DFT results

crystal & symmetry & case & method & remark & result \\
\hline
Ca$_{43}$Sc$_6$Al$_{17}$ & P1, no. 1 & N interstitial & r2SCAN & - & N binding energy (one added atom) 4.49 eV; volume occupied by a single inserted N atom -3.8 Å^3; change in total cell magnetisation on addition of one nitrogen atom 4.24 μ_B \\
Y2Be2MnSi2O10 & P21/c & - & r2SCAN+U & - & crystal density 4.35 g/cm3; energy relative to competing phases -18 meV/atom \\
PaOF$_3$ & R-3c, no. 167 & - & r2SCAN+rVV10 & - & crystal density 8.15 g/cm3; energy relative to competing phases 15 meV/atom; atomisation energy per atom 6.49 eV/atom \\
RbBaTa$_2$Nb$_3$O$_9$ & P4mm, no. 99 & - & r2SCAN & - & G 121 GPa; Young's modulus 303 GPa \\
Zr$_4$Co$_7$Ga & R-3m, no. 166 & - & r2SCAN & the magnetic order is undecided & total magnetic moment per atom 0.0 μB/atom \\
Cr$_4$GaB$_4$ & Pmmm, no. 47 & - & r2SCAN & - & bulk modulus 184 GPa \\
KLa$_2$AsSe$_2$ & P-3m1, no. 164 & (01-11)-oriented surface & r2SCAN+rVV10 & - & specific surface energy 0.7 J m-2 \\
Ag6CuMn5F36 & P-1 & - & r2SCAN+U & - & formation energy per atom -2.0 eV/atom \\
CuAl2O4 & I41/amd & - & r2SCAN+U+rVV10 & - & total magnetic moment per atom 0.0 μB/atom \\
IrSiTe & C2/c, no. 15 & - & r2SCAN+rVV10 & - & crystal density 9.99 g/cm3; energy relative to competing phases 33 meV/atom; atomisation energy per atom 5.49 eV/atom \\
Pd$_6$InBi$_{11}$ & Cm, no. 8 & - & r2SCAN & - & volume 25 Å3/atom \\
PdPtInPb & Cmcm, no. 63 & - & PBEsol & - & formation energy per atom -0.3 eV/atom \\
eta-carbide-type Mo$_3$Co$_3$N & - & - & r2SCAN & - & crystal density 9.52 g/cm3; atomisation energy per atom 5.27 eV/atom; total DOS at the Fermi energy 0.644 per eV per atom \\
Ca$_3$AlV$_{12}$O$_{32}$ & P1, no. 1 & - & HSE06 & the magnetic order is undecided & maximum local magnetic moment 1.47 μ_B; saturation magnetization 0.09 T; FM stabilisation energy against the most favourable competing order 1 meV per magnetic atom \\
NiHf7O16 & C2/c & - & HSE06 & - & calculated bandgap energy 2.7 eV \\
Fe$_3$TiN$_4$ & R-3m, no. 166 & - & OFR2 & - & volume 8 Å3/atom \\
Sc$_2$B$_3$C & Fmmm, no. 69 & (001)-oriented surface & r2SCAN & - & specific surface energy 3.2 J m-2 \\
Ni$_2$Pt & P2/m, no. 10 & - & r2SCAN & - & G 95 GPa; Young's modulus 249 GPa \\
monoclinic silver sulfocyanide & - & - & r2SCAN & - & total magnetic moment per atom 0.0 μB/atom \\
Hf2CuAu2 & I4/mmm & - & r2SCAN & - & total magnetic moment per atom 0.0 μB/atom \\
Ti$_3$Co$_4$Be$_7$Si & R-3m, no. 166 & - & r2SCAN & - & bulk modulus 150 GPa \\
CaPd$_4$Au$_8$ & I4/mmm, no. 139 & - & r2SCAN & - & volume 18 Å3/atom \\
KNb$_2$Cl$_9$ & P6$_3$/mmc, no. 194 & - & evGW0 from r2SCAN & - & lowest direct quasiparticle bandgap at the evGW₀ level 2.46 eV \\
thorium nitride fluoride & R-3m, no. 166 & - & r2SCAN+rVV10 & - & G 68 GPa; Young's modulus 179 GPa \\
KNa$_{10}$Al$_{11}$O$_{22}$ & Cm, no. 8 & - & derived from HSE06, and from the study of self-trapping (r2SCAN, with the carrier's self-interaction removed), with any spin-orbit correction & - & calculated conduction band minimum relative to the small hole polaron level, with any spin-orbit correction to E$_g$ 2.60 eV \\
ScGa$_2$Al & P4/mmm, no. 123 & (100)-oriented surface & r2SCAN & - & specific surface energy 1.1 J m-2 \\
CuAu$_2$NbSe$_4$ & P-42m, no. 111 & - & r2SCAN+rVV10 & - & formation energy per atom -0.4 eV/atom \\
YSnF$_7$ & P2$_1$, no. 4 & - & r2SCAN+rVV10 & - & formation energy per atom -3.5 eV/atom \\
KHf$_{20}$HTe$_8$ & Pm, no. 6 & - & r2SCAN & - & crystal density 9.50 g/cm3; energy relative to competing phases 30 meV/atom; atomisation energy per atom 5.45 eV/atom; total DOS at the Fermi energy 0.50 per eV per atom \\
Hf$_2$Co$_2$SbAs & I-42d, no. 122 & - & HSE06 & - & calculated E$_g$ (direct) 1.59 eV \\
dizinc stannate & P4$_1$22, no. 91 & - & r2SCAN & - & volume 12 Å3/atom \\
Rb$_2$Os$_2$O$_9$ & P1, no. 1 & - & HSE06 & - & calculated E$_g$ (direct) 2.78 eV \\